{"formula": "reaction Ti(CH3)2Cp2(g) + Si2H6(g) → TiSi2(s) + 2 CpH(g) + 1/2 C2H4(g) + 2 H2(g) + CH4(g)", "xc": "ωB97M-V with measured sublimation enthalpies and rev-vdW-DF2's formation energy of the solid", "remark": "this method missed its lab check", "ΔH_298K for the reaction [eV]": -0.96}
{"formula": "reaction Ni(acac)2(g) + SiCl4(g) + 5 H2(g) → NiSi(s) + 2 CH2CHCHCCH2(g) + 4 HCl(g) + 4 H2O(g)", "case": "acac: acetylacetonate", "xc": "ωB97M(2) with measured sublimation enthalpies and rev-vdW-DF2's formation energy of the solid", "remark": "the same calculation in ωB97M-V missed its lab check", "ΔH_298K for the reaction [eV]": 5.51}
{"formula": "reaction Ni(EtCp)2(g) + 14 O2(g) → Ni(s) + 14 CO2(g) + 9 H2(g)", "xc": "ωB97M-V with measured sublimation enthalpies", "remark": "this method missed its lab check", "ΔH_298K for the reaction [eV]": -57.77}
{"formula": "reaction 5 Ti(N(CH3)2)2Cl2(g) + 3 SiCl4(g) + 6 H2(g) → Ti5Si3(s) + 10 CH3NCH2(g) + 22 HCl(g)", "xc": "CCSD(T) with measured sublimation enthalpies and rev-vdW-DF2's formation energy of the solid", "ΔH_298K for the reaction [eV]": 30.52}
{"formula": "reaction Rh(hfac)(CO)2(g) + 9/2 H2(g) + 3/2 O2(g) → Rh(s) + CF3CHO(g) + CO2(g) + 3 CO(g) + CH4(g) + H2O(g) + 3 HF(g)", "case": "hfac: hexafluoroacetylacetonate", "xc": "ωB97M(2) with measured sublimation enthalpies", "remark": "the same calculation in ωB97M-V missed its lab check", "ΔH_298K for the reaction [eV]": -7.61}
{"formula": "reaction Ir(EtCp)(cod)(g) + 13/12 HCHO(g) → Ir(s) + 13/6 cyclo[C(CHCH3)CHCHCHCH](g) + 11/12 CH4(g) + 13/12 H2O(g)", "case": "cod: 1,5-cyclooctadiene", "xc": "ωB97M(2) with measured sublimation enthalpies", "remark": "the same calculation in ωB97M-V missed its lab check", "ΔH_298K for the reaction [eV]": 1.24}
{"formula": "reaction Pt(CH2CHCH2)2(g) → Pt(s) + 7/4 CH2CCH2(g) + 3/4 CH4(g)", "xc": "ωB97M-V with measured sublimation enthalpies", "remark": "this method missed its lab check", "ΔH_298K for the reaction [eV]": 0.12}
{"formula": "reaction Mo(PhEt)2(g) → Mo(s) + 2 PhEt(g)", "case": "PhEt: ethylbenzene", "xc": "CCSD(T) with measured sublimation enthalpies", "ΔH_298K for the reaction [eV]": -1.45}
{"formula": "reaction MoF5(g) + 17/4 SiH4(g) → MoSi2(s) + 1/4 SiF4(g) + 2 SiF2(g) + 17/2 H2(g)", "xc": "ωB97M-V with measured sublimation enthalpies and rev-vdW-DF2's formation energy of the solid", "remark": "this method missed its lab check", "ΔH_298K for the reaction [eV]": -6.08}
{"formula": "reaction CoCp(CO)2(g) + 1/2 CH3OH(g) → Co(s) + CpH(g) + 1/2 HCHO(g) + 2 CO(g)", "xc": "ωB97M-V with measured sublimation enthalpies", "remark": "this method missed its lab check", "ΔH_298K for the reaction [eV]": 0.37}
{"formula": "WF6 (g) + 6 Al(CH3)3 (g) = W (s) + 6 Al(CH3)2F (g) + 3 C2H6 (g)", "xc": "CCSD(T) with measured sublimation enthalpies", "ΔH_298K for the reaction [eV]": -8.54}
{"formula": "reaction 2 Ni(PF3)4(g) + 3 Al(C2H5)3(g) → Ni2Al3(s) + 8 PF3(g) + 9 C2H4(g) + 9/2 H2(g)", "xc": "ωB97M-V with measured sublimation enthalpies and rev-vdW-DF2's formation energy of the solid", "remark": "this method missed its lab check", "ΔH_298K for the reaction [eV]": 6.54}